When CSi (space group No. 44) ((001) plane strained biaxially by -4.5%, remaining dimensions unchanged) is calculated with GFN1-xTB (tight binding), the ΔE vs. the undeformed cell is 69.90 meV per atom and the average of the two in-plane principal stresses (tension taken as positive) is -23.41 GPa.
We ran PET-MAD-S 1.6 (machine-learned potential) on Li2AgHF2 (space group P-3m1) (+3% biaxial strain in the (0001) plane) and found that its ΔE vs. the undeformed cell is 6.496 meV per atom and its average of the two in-plane principal stresses (tension taken as positive) is 3.250 GPa.
We ran PBEsol on AlGa3O8Zn2 (space group No. 166) (under biaxial strain of +1.5% in the (0001) plane) and found that its ΔE vs. the undeformed cell is 5.165 meV per atom and its average of the two in-plane principal stresses (tension taken as positive) is 5.593 GPa.
When Cu5Ni2 (space group No. 166) ((0001) plane strained biaxially by +2.4%, remaining dimensions unchanged) is calculated with MEAM (force field), the ΔE vs. the undeformed cell is 14.02 meV per atom and the average of the two in-plane principal stresses (tension taken as positive) is 7.554 GPa.